compound; system; theory; remark; quadrupole coupling C_Q of ¹⁷O [MHz]
amorphous InGaZnO4 (cooled at 270 K/ps); "O atom (bonded to 3 In and 1 Zn; 3.03 Å from the defect) at interstitial H (charge -1; as H on metal; nearest metals Zn at 1.7 Å, In at 1.8 Å, Ga at 2.5 Å, Zn at 3.3 Å and Zn at 3.3 Å)"; HSE06 on r2SCAN geometries; "such values missed their lab check; a learned potential made the glass; usually not the lowest form at this charge"; 0.79